First-principles data

compound	system	functional	remark	energy of the final state with respect to the neutral passivated site alone and a free HF molecule [eV]
Ge_2Si≡Ge• centre near the interface of SiO2 on relaxed Si0.25Ge0.75(001)	0.5 Å into the Si0.25Ge0.75 from interface 2, total charge 0, reaction: Ge-H + HF → Ge-F + H2	r2SCAN	one path at one site in one model; the products have a lower arrangement; not checked against measurements	0.36